Q: What does RPBE give for B at the Cu(111)/Ru(0001) coincidence interface (one solute atom per 0.72 nm², matched at 13:12 surface cells, rotated by 16.1°, Ru strained by -2.7% and -2.7%) (remark: not checked against measurements; an idealized interface, with no sites tried inside the Ru)?
A: The segregation energy from an interstitial site in bulk Cu (negative if bound) (most stable site) is -1.75 eV.

Q: What does r²SCAN give for H segregated to the coincidence interface between Cu(111) and C-terminated 3C-SiC(-1-1-1) (one solute atom per 0.72 nm², matched at 13:9 surface cells, rotated by 13.9°, SiC strained by -1.4% and -1.4%) (remark: not checked against measurements; an idealized interface, with no sites tried inside the SiC)?
A: The segregation energy from an interstitial site in bulk Cu (negative if bound) (most stable site) is -0.48 eV.

Q: What does r²SCAN give for fcc Cu Σ3(112)[1-10] symmetrical tilt grain boundary with C solute (one solute atom per 0.63 nm²) (remark: this method missed its lab check)?
A: The segregation energy from an interstitial site in bulk Cu (negative if bound) (most stable site) is -0.57 eV.

Q: What does r²SCAN give for O segregated to the coincidence interface between Cu(111) and N-terminated wurtzite AlN(000-1) (most stable interstitial site, one solute atom per 0.72 nm², matched at 13:9 surface cells, rotated by 13.9°, AlN strained by -2.2% and -2.2%) (remark: not checked against measurements; an idealized interface, with no sites tried inside the AlN; a lower, rearranged form isn't counted)?
A: The segregation energy from an interstitial site in bulk Cu (negative if bound) is -0.96 eV.

Q: What does PBEsol give for B at the coincidence interface of Cu(111) with bcc Ta(110) (one solute atom per 0.78 nm², matched at 14:10 surface cells, rotated by 10.2°, Ta strained by 3.1% and -2.7%) (remark: not checked against measurements; an idealized interface, with no sites tried inside the Ta)?
A: The segregation energy from an interstitial site in bulk Cu (negative if bound) (most stable site) is -1.80 eV.

Q: What does r²SCAN give for interfacial N in the Cu(111)/Ta-TaN(0001) coincidence interface (Ta-terminated TaN, WC structure type) (most stable interstitial site, one solute atom per 0.66 nm², matched at 4:3 surface cells, rotated by 30°, TaN strained by -0.6% and -0.6%) (remark: not checked against measurements; an idealized interface, with no sites tried inside the TaN)?
A: The segregation energy from an interstitial site in bulk Cu (negative if bound) is -2.77 eV.